{"compound": "Cr2Te3", "space_group": "R-3", "method": "HSE06", "calculated band gap [eV]": 0.00}
{"compound": "orthorhombic LaSc3As4", "space_group": "Cmmm", "system": "using the LaY3As4 cell parameters", "method": "r²SCAN", "mean distance to the nearest neighbour [Å]": 2.907, "mean distance from the Sc site to its 6 nearest neighbours [Å]": 2.927}